Computed values

compound, symmetry, theory, optical absorption edge at 1 μm⁻¹ (direct transitions only) [eV], calculated energy difference ΔE (absorption onset minus band gap) [eV], optical absorption edge at 10 μm⁻¹ (direct transitions only) [eV], absorption coefficient at 589 nm from direct transitions [per μm], ideal solar cell efficiency for a 0.5 μm thick absorber with direct absorption only [%]
Ba2 Cu1 F14 Fe2 Mg1, #15, r2SCAN+U shifted to the HSE06 gap, 6.49, 1.88, 6.72, 0.00, 0.0
6H-A Ba3NiSb2O9, -, r2SCAN+U shifted to the HSE06 gap, 4.75, 0.38, 5.08, 0.00, 0.0
B1 O3 Y1, #40, r2SCAN shifted to the HSE06 gap, 7.04, 0.68, 7.52, 0.00, 0.0
C3H16F7N, #173, r2SCAN+rVV10 shifted to the HSE06 gap, 9.72, 0.25, 10.56, 0.00, 0.0
Ca1 Cl6 In1 Rb1, #163, r2SCAN+rVV10 shifted to the HSE06 gap, 5.53, 0.13, 5.71, 0.00, 0.0
Li1 N2 Pa1, #141, r2SCAN shifted to the HSE06 gap, 3.03, 0.10, 3.35, 0.00, 4.3
N1 O2 Si1 Y1, #63, r2SCAN shifted to the HSE06 gap, 6.20, 0.62, 6.62, 0.00, 0.0
C12H9BrCl3NO, #2, r2SCAN+rVV10 shifted to the HSE06 gap, 4.41, 0.03, 4.68, 0.00, 0.0
F1 O1 Pu1, #129, r2SCAN shifted to the HSE06 gap, 3.11, 0.08, 3.59, 0.00, 3.0
C14H12N4O3S, #4, r2SCAN+rVV10 shifted to the HSE06 gap, 2.97, 0.03, 4.10, 0.00, 4.1
Bi1 O4 V1, #63, r2SCAN shifted to the HSE06 gap, 3.51, 0.30, 3.82, 0.00, 1.2
C7H6CdN4S2, #14, r2SCAN+rVV10 shifted to the HSE06 gap, 3.71, 0.04, 3.98, 0.00, 0.5
C16H11F3O, #2, r2SCAN+rVV10 shifted to the HSE06 gap, 3.36, 0.00, 3.37, 0.00, 1.9
Ag2 F8 Sr1, #82, r2SCAN shifted to the HSE06 gap, 3.84, 0.02, 3.96, 0.00, 0.2
Cl6 In1 Na1 Pb1, #163, r2SCAN shifted to the HSE06 gap + spin-orbit coupling, 3.86, 0.04, 4.02, 0.00, 0.1
K3 O3 Se1 V1, #161, r2SCAN shifted to the HSE06 gap, 4.26, 0.00, 4.30, 0.00, 0.0
La3AcO4Cl4, Pmm2, r2SCAN shifted to the HSE06 gap, 6.50, 0.77, 6.71, 0.00, 0.0
CsNpSn2Br8, P-1, r2SCAN+rVV10 shifted to the HSE06 gap, 3.12, 0.15, 4.60, 0.00, 3.3
Co(OH)F, R3m, r2SCAN+U+rVV10 shifted to the HSE06 gap, 4.96, 0.54, 6.23, 0.00, 0.0
K2GeSe2S, P-1, r2SCAN+rVV10 shifted to the HSE06 gap, 3.33, 0.32, 3.77, 0.00, 2.3
Ca1 Cl6 Mg1 Tl2, #12, r2SCAN+rVV10 shifted to the HSE06 gap, 5.12, 0.10, 5.66, 0.00, 0.0
BaVF4, Cmcm, r2SCAN+U shifted to the HSE06 gap, 4.59, 1.04, 9.14, 0.00, 0.0
F5 Na2 O1 V1, #1, r2SCAN shifted to the HSE06 gap, 5.15, 0.18, 6.06, 0.00, 0.0
C6H18Cl4N2Pd, #2, r2SCAN+rVV10 shifted to the HSE06 gap, 2.87, 0.03, 2.87, 0.00, 6.0